Computed values

[DFT (PBEsol)] monoclinic Co8Rh5Ir (C2): net spin moment = 0.98 μB/atom
[rVV10] gamma-InSe (R3m), 2D form, 2 ML: average electron effective mass = 0.14 m_0